Calculated properties

Task: estimate the r2SCAN+rVV10 result for a neutral In atom on Ge's site in Cl-passivated Ge(001)-(2×1) (1.28 nm² simulation cell) (remark: this method missed its lab check).
Answer: segregation energy from the ninth atomic layer to the sixth atomic layer (negative if favourable) -0.02 eV and segregation energy from the ninth atomic layer to the top atomic layer, with that site's Cl gone to the gas as ½ Cl2 (negative if favourable) 1.35 eV

Q: What does DD-r2SCAN give for a Si_N center in β-trisilicon tetranitride [No. 176] (lowest formation energy configuration for each q) (remark: the supercell may bias an open shell's anisotropy; not checked against measurements)?
A: The lowest principal value of the elastic dipole (positive if it expands the crystal) (charge +2, Fermi level at the valence band top) is 3.9 eV, the middle principal value of the elastic dipole (positive if it expands the crystal) (charge +2, Fermi level at the valence band top) is 29.7 eV and the highest principal value of the elastic dipole (positive if it expands the crystal) (charge +2, Fermi level at the valence band top) is 37.3 eV.